Computed values

WSe<sub>2</sub>, 2D form, +1% equibiaxial in-plane strain / DFT-r2SCAN / CBM depth below vacuum: 3.86 eV
SbP, 2D form / revPBE+SOC (remark: doubtful) / CBM depth below vacuum: 3.71 eV
GaN, sheet / SCAN / CBM depth below vacuum: 2.95 eV
ZnCdCl<sub>4</sub>, 2D form / PW91 / CBM depth below vacuum: 3.90 eV
HfSnSe4, sheet / DFT-HSE06 (remark: doubtful: the step to a band edge, which was taken from another method's bands, may not hold here) / CBM depth below vacuum: 6.10 eV
TiZrS<sub>6</sub>, 2D form, +1.5% equibiaxial in-plane strain / LAK (remark: doubtful) / CBM depth below vacuum: 5.05 eV
BiAsSe<sub>2</sub>Te, 2D form / RPBE (remark: doubtful) / CBM depth below vacuum: 4.65 eV
ScSbSeTe<sub>2</sub>, 2D form, +4% equibiaxial in-plane strain / DFT-HSE06 (remark: doubtful) / CBM depth below vacuum: 4.47 eV
HfS<sub>2</sub>, 2D form / HSEsol / CBM depth below vacuum: 4.97 eV
ScAsSe<sub>2</sub>Te, 2D form / DFT-PBE (remark: doubtful) / CBM depth below vacuum: 4.31 eV
MoWO<sub>6</sub>, 2D form, +3% equibiaxial in-plane strain / DFT-PBE (remark: doubtful) / CBM depth below vacuum: 7.07 eV
PtSnS<sub>4</sub>, 2D form, uniaxially strained by +1% along a shortest lattice vector / DFT-r2SCAN / CBM depth below vacuum: 4.96 eV
Ti4SeS7, sheet, +0.75% uniaxial strain along a shortest lattice vector / DFT-r2SCAN (remark: doubtful: the cells may differ in a second way, such as a distortion that only some of them made, so their differences needn't come from the stated change) / CBM depth below vacuum: 5.70 eV
BiSbSe3, sheet, -2% biaxial strain in its plane / DFT-HSE06 (remark: doubtful) / CBM depth below vacuum: 4.43 eV
YLaGeI<sub>2</sub>, 2D form / DFT-r2SCAN (remark: doubtful) / CBM depth below vacuum: 4.45 eV
GeO, sheet, on the lattice of NiO / DFT-PBEsol / CBM depth below vacuum: 3.64 eV